RPA@r²SCAN predicts that BiSb3Se6 (Pm) has a heat of formation of -0.28 eV per atom.
GGA-PBEsol gives Pb₃Si₄ (R3̄m) (remark: without LO-TO splitting) a highest-frequency Γ mode without LO–TO splitting of 432 cm⁻¹.